r²SCAN predicts that an O atom (neighbours Zn at 1.89 Å (which has 3 O), In at 2.04 Å (6 O), In at 2.13 Å (5 O); 3.41 Å from the defect) at an O vacancy holding one H (charge 0; as H on metal; the missing O was bonded to 1 In, 1 Ga and 1 Zn; nearest metals In at 1.9 Å, Zn at 2.0 Å, Ga at 2.3 Å, In at 2.8 Å and In at 3.5 Å) in amorphous InGaZnO4 (remark: not checked against measurements; a learned potential made the glass; it may ionize in a larger cell; this form is never the stable one in HSE06) has an isotropic ¹⁷O hyperfine coupling of -60.5 MHz, a principal ¹⁷O hyperfine value (smallest in size) of -52.7 MHz, a principal ¹⁷O hyperfine value (middle in size) of -53.2 MHz and a principal ¹⁷O hyperfine value (largest in size) of -75.6 MHz.